Within r2SCAN meta-GGA, AgCoS2 (space group #166) is found to have an electron effective mass for density of states calculations of 1.5 m_e, a conduction-band effective DOS at 300 K of 4.8e+19 cm^-3, an energy difference between the first and second conduction bands of 1.62 eV, a hole effective mass of 1.8 m_e, a m_h* (DOS) of 4.7 m_e and an effective density of states in the valence band at 300 K of 2.5e+20 cm^-3.
Within r2SCAN meta-GGA, Hf8Al (space group #139) is found to have an electronic DOS at the Fermi energy of 0.83 per eV per atom.